First-principles data

crystal & symmetry & method & result \\
\hline
Ti$_{5}$Si & R32 & MACE-MPA-0 (machine-learned potential) & V/N 16.0 Å3/atom \\
YCo4Sn & Cmmm & HSEsol & calculated energy band gap 0.00 eV \\